Computed values

Hg2InLiTe4 (I-4, #82) was studied in r²SCAN+rVV10, where its net magnetic moment μ equals 0.00 μ_B/atom.